Within r2SCAN+rVV10, a Tc_Re center in ReNCl₄ (rhenium nitride tetrachloride) (I4, #79) (1 in 4) (remark: doubtful: it includes the strain energy of another functional's geometry) is found to have a substitutional energy of 0.39 eV.